formula & symmetry & theory & result \\
\hline
triclinic Mn2Cr13S20 (manganese chromium sulfide) & P-1 & DFT (r2SCAN) & 3d-projected electron count per Mn site in the occupied bands 5.3; manganese 3d band centre (filled states only, Fermi level at zero) -3.80 eV; 3d-projected electron count per Cr site in the occupied bands 4.7; chromium 3d band centre (filled states only, Fermi level at zero) -3.12 eV; 3p-projected electron count per S site in the occupied bands 4.7; sulfur 3p band centre (filled states only, Fermi level at zero) -4.30 eV \\
triclinic C18H14AuCl2PSe & P-1 & r2SCAN+rVV10 & 5d-projected electron count per Au site in the occupied bands 9.1; Au 5d-band center vs. VBM (occupied states) -3.68 eV; 2p-projected electron count per C site in the occupied bands 3.1; 3p-projected electron count per P site in the occupied bands 2.7; 1s-projected electron count per H site in the occupied bands 0.7; H 1s-band center vs. VBM (occupied states) -5.47 eV \\
monoclinic SnN2Se2 & C2/m & r2SCAN+rVV10 & 5s-projected electron count per Sn site in the occupied bands 1.2; Sn 5s-band center vs. VBM (occupied states) -7.34 eV; 5p-projected electron count per Sn site in the occupied bands 1.6; Sn 5p-band center vs. VBM (occupied states) -2.99 eV; 2p-projected electron count per N site in the occupied bands 3.0; N 2p-band center vs. VBM (occupied states) -5.78 eV \\
tetragonal Ba2PtCu3Sb4 (barium platinum copper antimonide) & P-4m2 & DFT (r2SCAN) & 5p-projected electron count per Ba site in the occupied bands 6.0; barium 5p band centre (filled states only, Fermi level at zero) -13.59 eV; 5d-projected electron count per Pt site in the occupied bands 9.2; platinum 5d band centre (filled states only, Fermi level at zero) -3.16 eV; 3d-projected electron count per Cu site in the occupied bands 9.8; copper 3d band centre (filled states only, Fermi level at zero) -3.12 eV \\
Hf2Bi & C2/m & DFT (r2SCAN) & 5d-projected electron count per Hf site in the occupied bands 3.1; hafnium 5d band centre (filled states only, Fermi level at zero) -2.00 eV; 6s-projected electron count per Bi site in the occupied bands 1.6; bismuth 6s band centre (filled states only, Fermi level at zero) -11.87 eV; 6p-projected electron count per Bi site in the occupied bands 3.5; bismuth 6p band centre (filled states only, Fermi level at zero) -3.63 eV \\
tetragonal Ca2Ge7O16 & P-4b2 & DFT (r2SCAN) & 4s-projected electron count per Ge site in the occupied bands 0.6; Ge 4s-band center vs. VBM (occupied states) -7.38 eV; 4p-projected electron count per Ge site in the occupied bands 1.0; Ge 4p-band center vs. VBM (occupied states) -4.20 eV; 2p-projected electron count per O site in the occupied bands 5.1; O 2p-band center vs. VBM (occupied states) -2.33 eV \\
cubic Ti4N (titanium nitride) & Pm-3m & DFT (r2SCAN) & 3d-projected electron count per Ti site in the occupied bands 2.8; titanium 3d band centre (filled states only, Fermi level at zero) -1.26 eV; 2p-projected electron count per N site in the occupied bands 4.2; nitrogen 2p band centre (filled states only, Fermi level at zero) -4.94 eV \\
trigonal TlAcTeO6 & P-31c & DFT (r2SCAN) & 5f-projected electron count per Ac site in the occupied bands 0.4; Ac 5f-band center vs. VBM (occupied states) -2.09 eV; 5s-projected electron count per Te site in the occupied bands 0.7; Te 5s-band center vs. VBM (occupied states) -8.81 eV; 5p-projected electron count per Te site in the occupied bands 1.3; Te 5p-band center vs. VBM (occupied states) -4.75 eV \\